{"compound": "hydroxyl-terminated α-Al2O3(0001) at a bridging OH coverage of 15.3 nm⁻²", "system": "surface O atom (bonded to H and 2 Al, and to Ti of the adsorbate; donating 2 H bonds to O; 0.2 Å above the adsorbate-free surface's top heavy atom) beside intact adsorbed Ti(OMe)4, θ = 0.73 nm⁻²", "method": "r2SCAN+rVV10", "bond length O-H [Å]": 0.98, "shortest bond length O-Al [Å]": 1.89, "longest bond length O-Al [Å]": 2.15, "bond length O-Ti (to the adsorbate) [Å]": 2.24, "shortest hydrogen-bond length from H to its acceptor (donated to O) [Å]": 2.04}
{"compound": "ZnInGaO4 (indium gallium zinc oxide)", "space_group": "R3m, No. 160", "system": "Ba replacing Ga", "method": "HSE06", "remark": "the carriers may be the host's own; a charge may not be stable; a further charge may be stable; not checked against measurements", "highest stable charge [e]": 1}
{"compound": "reactant complex of the gas-phase reaction Mo(MeCp)(CO)2(NO) + SiH(OSiH3)3 → MoH(CO)2(NO) + Si(OSiH3)3(cyclo[C(CH3)CHCHCHCH])", "system": "singlet; second reactant: a molecular model of a hydride; surface modeled: silica", "method": "r2SCAN-D4//ωB97X-D3(BJ)", "remark": "not checked against measurements", "enthalpy at 298 K relative to the separated reactants [kJ/mol]": -22.3}
{"compound": "zinc-blende BP", "space_group": "F-43m", "system": "Te on P's site, with the pure elements as reservoirs", "method": "rev-vdW-DF2 with HSE06 band edges", "remark": "not checked against measurements", "formation energy with Fermi level in mid gap [eV]": 3.36, "most stable charge with Fermi level in mid gap [e]": 1}
{"compound": "clean p(2×2)-reconstructed Ge(100) surface with asymmetric dimers", "system": "band of the skeletal bend at N bonded to two C and Ge (mixed with the skeletal bend at Ge bonded to three Ge and N; one mode per cell) at the reacting site after the step Hf(NEtMe)4 → Hf(NEtMe)3* + NEtMe*, lateral cell size 1.3 nm²", "method": "r2SCAN+rVV10", "remark": "the product may have lower forms", "harmonic wavenumber [cm-1]": 409, "harmonic wavenumber with D in place of H [cm-1]": 364}
{"compound": "(2×1)-reconstructed Si(100) surface with each dimer atom capped by a single Cl", "system": "etch step Cl2(g) → Cl (held as an anion, near the surface but with no covalent bond to it) + Cl (on the site's neighbour Si and the site's own Si), with the surface's Si-Si (the named bond) parted (the first reaction of Cl2 near the Si-Si back bond of (*Ge)(*Si)SiCl2; once the site has reacted with 1 Cl2; Ge in place of one of the site's Si neighbours), periodic slab with a lateral area of 1.18 nm²", "method": "rev-vdW-DF2//r2SCAN+rVV10", "remark": "r2SCAN+rVV10 missed its lab check on barriers; another bond may react more easily; includes the strain of a crowded layer", "activation barrier (from the adsorbed state) [eV]": 0.72, "transition-state energy (relative to the separated reactants) [eV]": 0.50, "reverse barrier [eV]": 0.28, "overall barrier (largest rise from any state to a later one) [eV]": 0.72}
{"compound": "sinoite (disilicon dinitride oxide)", "system": "complex formed by B replacing Si and a N antisite on the O site, charge +1, spin 1/2, about C1 symmetry, nucleus: B with 3 N at 1.47 to 1.48 Å, part of the defect, 3.42 Å from the atom with the most spin", "method": "HSE06", "remark": "in a test radical the isotropic part was over 25% off the all-electron value", "principal ¹¹B hyperfine value (smallest in size) [MHz]": -0.52, "principal ¹¹B hyperfine value (middle in size) [MHz]": -0.58, "principal ¹¹B hyperfine value (largest in size) [MHz]": 1.04, "core-polarization part of the isotropic ¹¹B hyperfine coupling [MHz]": 0.00}
{"compound": "amorphous InGaO_x (In/Ga = 2/1)", "system": "O atom (bonded to 4 In; 2.56 Å from the defect) at interstitial H (charge +1; as a hydroxyl; nearest metals In at 2.5 Å, In at 2.7 Å, In at 2.7 Å, In at 2.8 Å and In at 2.9 Å)", "method": "LAK on r2SCAN geometries", "remark": "such values missed their lab check; a learned potential made the glass", "quadrupole coupling C_Q of ¹⁷O [MHz]": -2.02}
{"compound": "4H-silicon carbide", "system": "complex formed by N replacing C and a N interstitial, energetically preferred configuration in each charge state", "method": "r2SCAN", "remark": "not checked against measurements", "relaxation volume (charge +1, Fermi level at the valence band top) [Å³]": 8.4, "relaxation volume (charge +1, Fermi level at the conduction band bottom) [Å³]": 8.8, "slope of the formation energy with tensile biaxial strain in the (001) plane (charge +1, Fermi level at the valence band top) [meV/%]": -291, "slope of the formation energy with tensile strain under uniaxial stress along [100] (charge +1, Fermi level at the valence band top, minimum over orientations) [meV/%]": -172, "slope of the formation energy with tensile strain under uniaxial stress along [100] (charge +1, Fermi level at the valence band top, maximum over orientations) [meV/%]": -5}
{"compound": "W (tungsten)", "space_group": "Im-3m, No. 229", "system": "zirconium atoms randomly occupying tungsten lattice sites, mean over directions with stationary atoms, 3.0 defects for every 100 sites of the host lattice", "method": "PBEsol + Kubo-Greenwood", "remark": "the extrapolation to zero broadening is over 20% unsure; spin-orbit coupling, which is left out, would probably raise it", "residual resistivity [μΩ cm]": 3.7, "residual resistivity per defect concentration [μΩ cm per % of sites]": 1.2}
{"compound": "interstitial O near the interface of amorphous HfO2 on amorphous In3GaZn2O8", "system": "5.1 Å into the amorphous HfO2 from interface 1, bonded to 3 Hf + 1 O at charge +2, bonded to 3 Hf at charge -2", "method": "TASK", "remark": "one site in one model; one charge is only metastable; the defect moves or rebonds away from this site; a charge may be bound only by the small cell; the same calculation in HSE06 missed its lab check", "transition level above valence band of amorphous In3GaZn2O8 (+2/+1) [eV]": -1.41, "transition level above valence band of amorphous In3GaZn2O8 (+1/0) [eV]": -1.26}
{"compound": "hydroxylated α-cristobalite SiO2(101) with 4.9 single silanols per nm²", "system": "reaction O-Ni(dmamp)* + H2O → O-Ni(OH)* + Hdmamp (co-reactant's ligand exchange; following O-H* + Ni(dmamp)2 → O-Ni(dmamp)* + Hdmamp; the grafted Ni is bonded to one O and one OH of the surface; dmamp = 1-dimethylamino-2-methyl-2-propoxo), 1.63 nm² slab cell", "method": "RPBE//r2SCAN+rVV10", "remark": "r2SCAN+rVV10 missed its lab check on barriers; a lower path may exist; a spin crossing wasn't calculated; the reference surface isn't in its lowest form; the reference surface relaxed to a lower form", "activation barrier (from the adsorbed state) [eV]": 0.48, "reverse barrier (from the adsorbed products) [eV]": 0.06, "overall barrier (largest rise from any state to a later one, desorption included) [eV]": 0.89}
{"compound": "bare GaP(110) surface", "system": "etch step (*P)2(*PCl)GaCl → the surface without it + GaCl(g) (GaCl leaving; once the site has reacted with 1 Cl2), lateral cell area of 1.25 nm²", "method": "r2SCAN+rVV10", "remark": "it's only for a move to another site; the saddle may be that of another motion", "zero-point correction to the activation barrier [eV]": -0.07}
{"compound": "zincblende ZnS(110) surface with one H2S adsorbed per surface Zn atom and 1/3 of the molecules dissociated to SH + H", "system": "band of the S-H stretch of weakly hydrogen-bonded SH2 bonded to Zn (one mode per cell) at the reacting site after the step S-H* + HfCl4 → S-HfCl3* + HCl, lateral cell size 1.2 nm²", "method": "PBEsol", "remark": "not checked against measurements; the product may have lower forms", "infrared intensity (per cell, field normal to the surface) [km/mol]": 2.4}
{"compound": "amorphous indium gallium zinc oxide with an atomic ratio of In:Ga:Zn = 3:2:1", "system": "O atom (neighbours Ga at 1.88 Å (which has 4 O), Ga at 1.95 Å (3 O), Zn at 2.01 Å (5 O), In at 2.32 Å (5 O); 2.52 Å from the defect) at an O vacancy (charge 0; the missing O was bonded to 2 In, 1 Ga and 1 Zn; nearest metals Zn at 1.5 Å, Ga at 1.7 Å, In at 2.2 Å, In at 2.7 Å and In at 3.2 Å)", "method": "LAK with a full core hole on r2SCAN geometries", "remark": "such values missed their lab check; a learned potential made the glass", "shift of the onset of the O K-edge absorption (relative to the same atom without the defect) [eV]": -0.64, "shift of the centroid of the O K-edge absorption (relative to the same atom without the defect) [eV]": -0.26}
{"compound": "interstitial hydrogen in amorphous indium gallium tin oxide (In:Ga:Sn = 4:1:1)", "system": "155-atom cell, configuration 3", "method": "DD-PBE0 + transition-state theory with r2SCAN prefactors", "remark": "a learned potential made the glass; the activation energy is too high, to judge by measurements on In-Ga-Zn oxides; the highest saddle's energy is only estimated", "activation energy of the defect's diffusivity (charge +1, 100 to 400 °C) [eV]": 1.29, "log10 of the diffusivity's Arrhenius prefactor in cm²/s (charge +1, 100 to 400 °C)": -1.5}
{"compound": "4H-SiC (P63mc) with Mn on 6.25% of the Si sites (3.0×10²¹ cm⁻³)", "system": "periodic array of neutral dopants, site beside 4 C (quasi-cubic), at the undoped r2SCAN lattice, site symmetry 3m, no spin-orbit coupling", "method": "r2SCAN", "remark": "not checked against measurements; another form is close in energy, and other methods may prefer it", "calculated mean energy of the third-lowest majority-spin impurity band in the gap (above the valence band edge) [eV]": 1.94, "calculated bottom of the third-lowest majority-spin impurity band in the gap (above the valence band edge) [eV]": 1.74, "calculated top of the third-lowest majority-spin impurity band in the gap (above the valence band edge) [eV]": 2.17, "filling of the third-lowest majority-spin impurity band in the gap [%]": 0.0, "share on Mn of the third-lowest majority-spin impurity band in the gap [%]": 44, "share on Mn's neighbors of the third-lowest majority-spin impurity band in the gap [%]": 37}
{"compound": "0.25 ML O(fcc)/Ir(111)-(2×2)", "system": "N atom (bonded to 2 C and Si, and to Ir of the surface) of intact adsorbed SiH3(NMe2), θ = 0.98 nm⁻²", "method": "RPBE ΔSCF on r2SCAN+rVV10 geometries", "remark": "not checked against measurements; at best metastable, as a reacted form is lower", "core-level N 1s binding-energy shift (relative to N bonded to 2 C and Si in gaseous SiH3(NMe2), after adding the adsorbate-free surface's work function) [eV]": 0.33}
{"compound": "amorphous In2O3", "system": "one H2 molecule", "method": "r2SCAN on r2SCAN+rVV10 geometries", "remark": "not checked against measurements; a learned potential made the glass; for the intact gas, which may also react with the glass; in some cells a lower path may be missing, or the barrier is only a lower bound for its path", "barrier to permeation (highest point of the easiest path through the glass, relative to the free gas, median over 5 cells) [eV]": 2.15, "barrier to diffusion (highest point of the easiest path through the glass, relative to the lowest site, median over 5 cells) [eV]": 1.84}
{"compound": "InAlP2", "space_group": "P-4m2, No. 115", "system": "Fe replacing In", "method": "HSE06", "remark": "this method missed its lab check", "highest stable charge [e]": 0.00, "lowest stable charge [e]": -1}
{"compound": "monoclinic zirconium dioxide", "system": "complex formed by C replacing O and Ti replacing Zr, charge +1, spin 1/2, on the O site with 3 Zr at a mean 2.09 Å, about C1 symmetry, nucleus: Zr with 6 O at 2.04 to 2.28 Å and 1 C at 2.39 Å, 2.39 Å from the atom with the most spin", "method": "DD-PBE0 on HSE06 geometries", "remark": "hardly checked against measurements for such a metal; this charge is never the stable one; the isotropic part lacks core polarization", "axial ⁹¹Zr hyperfine coupling b (A∥ = a + 2b) [MHz]": -2.62}
{"compound": "amorphous In-Ga oxide (In:Ga = 1:5)", "system": "O atom (bonded to 3 Ga at 1.83 to 1.95 Å), defect-free, quenched sample 4", "method": "r2SCAN with semicore states", "remark": "such values missed their lab check; a learned potential made the glass", "quadrupole coupling C_Q of ¹⁷O [MHz]": 5.44}
{"compound": "pseudomorphic Al0.25Ga0.75As/GaAs(001)", "system": "Al atom (bonded to 1 H at 1.70 Å and 4 As at 2.44 to 2.76 Å; bonded to the added H; 3.9 Å into the Al0.25Ga0.75As from the interface) at interstitial H (charge -1; 4.8 Å into the Al0.25Ga0.75As from the interface) in a stack", "method": "HSE06", "remark": "one small model of the interface; the alloy is an ordered stand-in", "intrinsic-atomic-orbital (IAO) charge of Al (ground state) [e]": 0.29}
{"compound": "the gas-phase silylation Co(Me-amd)2 + Si2H6 → Co(Me-amd)(SiH3) + SiH3N(C(CH3)(NCH3))(CH3)", "system": "Me-amd: N,N'-dimethylacetamidinate", "method": "ωB97M-V//ωB97X-D3(BJ)", "remark": "not checked against measurements; the saddle lies below the separated products", "activation enthalpy at 298 K (from separated reactants, quartet path) [kJ/mol]": 32.1}
{"compound": "WCl5(py) → WCl4(py) + Cl in the gas phase", "system": "py: pyridine", "method": "r2SCAN-D4//ωB97X-D3(BJ)", "remark": "not checked against measurements", "bond dissociation energy at 0 K [eV]": 2.95}
{"compound": "amorphous Ga-Zn oxide (Ga:Zn = 2:1)", "system": "O atom (neighbours Ga at 1.80 Å (which has 4 O), Ga at 1.91 Å (5 O), Ga at 1.96 Å (4 O); 2.47 Å from the defect) at an O vacancy holding two H (charge 0; as two H on metals; the missing O was bonded to 2 Ga and 1 Zn; nearest metals Ga at 1.7 Å, Zn at 1.8 Å, Ga at 2.1 Å, Ga at 3.0 Å and Ga at 3.3 Å)", "method": "LAK on r2SCAN geometries", "remark": "such values missed their lab check; a learned potential made the glass", "quadrupole coupling C_Q of ¹⁷O [MHz]": 4.91, "field-gradient asymmetry η": 0.61}
{"compound": "TaP (tantalum phosphide)", "space_group": "I4_1md, No. 109", "system": "freestanding [100]-oriented nanowire, 2.05 nm in diameter,, 70 atoms/cell, cell formula Ta35P35", "method": "RPBE on rescaled r2SCAN geometries", "remark": "partly reconstructed from the ideal cut", "largest atomic magnetic moment [μB]": 0.38, "lowest atomic magnetic moment (negative if opposed to the largest) [μB]": -0.30, "net sum of the atomic magnetic moments (per 70-atom cell) [μB]": 0.03}
{"compound": "reaction NiCp2* → Ni(cyclo[CCHCHCHCH])(Cp)* + H* on Ni/Si-terminated NiSi(111) precovered with 5.2 Cl per nm²", "system": "simulation cell of 1.54 nm² in the surface plane", "method": "r2SCAN+rVV10//rev-vdW-DF2", "remark": "the same calculation in rev-vdW-DF2 missed its lab check on clean surfaces' barriers; the layer rearranges into a higher form than its reference, and a lower one may exist; the search may have missed a lower arrangement of the layer; any barrier to entering the layer is left out", "energy of the transition state relative to the gas-phase reactant [eV]": 0.13}
{"compound": "reaction Ti(CH3)Cl3* + H* → Ti(CH3)Cl2* + HCl* on Al-terminated γ-TiAl(110) precovered with 8.8 H per nm²", "system": "simulation cell of 1.37 nm² in the surface plane", "method": "harmonic transition-state theory on r2SCAN+rVV10//rev-vdW-DF2", "remark": "the same calculation in rev-vdW-DF2 missed its lab check on clean surfaces' barriers; the energy of spin polarization is rev-vdW-DF2's; only an estimate, as no saddle converged; the slab's lower magnetic state isn't used; may be too fast, as any rise to the separated fragments isn't counted", "log10 of the forward rate constant in s⁻¹ (200 °C, per site at unit coverages)": -11.0, "log10 of the forward rate constant in s⁻¹ (300 °C, per site at unit coverages)": -6.5, "log10 of the forward rate constant in s⁻¹ (400 °C, per site at unit coverages)": -3.3}
{"compound": "Ru(10-10) slab, initially bare, with F surface coverage of 1.1 atoms per square nanometre", "system": "lateral cell area of 0.92 nm²", "method": "RPBE//r2SCAN+rVV10", "remark": "r2SCAN+rVV10 missed its lab check on level shifts; r2SCAN+rVV10's magnetism here may be an artefact", "work function [eV]": 4.88, "change in work function from the unmodified surface [eV]": 0.31}
{"compound": "(0001) face of beta-Si3N4 carrying 6.0 NH2 sites and 6.0 NH sites per nm²", "system": "loss peak (mostly the symmetric N-H stretch of hydrogen-bonded NH2 bonded to Hf and Si) in the infrared difference spectrum (after less before, reacting groups only, field normal to the surface, 20 cm-1 line width) of the step N-H* + N-HfCl3* → (N)2HfCl2* + HCl (earlier: HfCl4 binds at N-H and loses Cl as HCl), lateral cell size 1.5 nm²", "method": "r2SCAN+rVV10", "remark": "such values missed their lab check in r2SCAN+rVV10; the product may have lower forms", "harmonic wavenumber [cm-1]": 3378}
{"compound": "Se-doped InSb (F-43m, 2.3×10²⁰ cm⁻³, 1.56% of Sb sites substituted)", "system": "neutral dopants in a periodic supercell, lattice constants fixed at the undoped r2SCAN+rVV10 values, without SOC", "method": "TASK on r2SCAN geometries", "remark": "the same calculation in HSE06 missed its lab check", "calculated change in the band gap (undoped host with as many electrons in jellium) [eV]": -0.005}